DFT results

Compound & Space group & Case & Functional & Remark & Substitutional energy [eV] \\
\hline
Pb3S2Se & P4/mmm & Al dopant on a Pb site (Al_Pb) (next to 5 S and 1 Se), sublattice concentration 1/12 & GAM & doubtful: it includes the strain energy of another functional's geometry & 0.8 \\